DFT results

Within RPBE on r²SCAN geometries, dissolved La in CuAl2 (I4/mcm) (rich limits set by the pure elements or spontaneous vacancies, ignoring other compounds) (remark: the same calculation in r2SCAN missed its lab check; this route is in doubt) is found to have an equilibrium activation energy for diffusion by the Al vacancy mechanism, relative to its most stable site (Cu-rich limit) of 1.53 eV and an equilibrium activation energy for diffusion by the Al vacancy mechanism, relative to its most stable site (Al-rich limit) of 1.76 eV.

Solute Si atoms in trigonal Ni2Al3 intermetallic (P-3m1) (rich limits set by the pure elements or spontaneous vacancies, ignoring other compounds) was studied in PBEsol on r²SCAN geometries (remark: the same calculation in r2SCAN missed its lab check), where its equilibrium activation energy for diffusion by the Al vacancy mechanism, relative to its most stable site (Ni-rich limit) equals 3.00 eV and its equilibrium activation energy for diffusion by the Al vacancy mechanism, relative to its most stable site (Al-rich limit) equals 4.04 eV.

Solute Be atoms in cubic scandium trialuminide (Pm-3m) (rich limits set by the pure elements or spontaneous vacancies, ignoring other compounds) was studied in r²SCAN (remark: this method missed its lab check), where its equilibrium activation energy for diffusion by the Al vacancy mechanism, relative to its most stable site (Al-rich limit) equals 2.68 eV and its equilibrium activation energy for diffusion by the Al vacancy mechanism, relative to its most stable site (Sc-rich limit) equals 2.02 eV.